Calculated properties

We ran BEEF-vdW on orthorhombic FeSi2 and found that its heat of formation is -0.37 eV per atom. Experimentally, it has a formation enthalpy of -18.6 kcal/mol (298 K).